DFT results

compound; symmetry; case; functional; enthalpy of solution of P substituting for C [eV]; solution energy of P on the C site at saturation [eV]; volume change per P atom substituting for C [Å³]
rock-salt TiC; Fm-3m; dilute P solute; r2SCAN; -0.01; 1.60; 10.0